Formula, Symmetry, System, Theory, Remark, "Cell magnetic moment M_tot (1 atoms, 17.5% shear strain) [Bohr magnetons]", "Cell magnetic moment M_tot (1 atoms, 21% shear strain) [Bohr magnetons]", "Cell magnetic moment M_tot (1 atoms, 24.5% shear strain) [Bohr magnetons]", "Cell magnetic moment M_tot (1 atoms, 28% shear strain) [Bohr magnetons]"
Ni, Fm-3m, "in shear on (001) along [110], other stresses relaxed", DFT-PBEsol, past the first instability in PBEsol, 0.61, 0.61, 0.60, 0.58